Computed values

Q: What does HSE06 give for WZnAl2 (space group I-4m2) (-2% biaxial strain in the (001) plane)?
A: The lowest zone-centre optic mode frequency (negative when imaginary) is 140.0 cm⁻¹.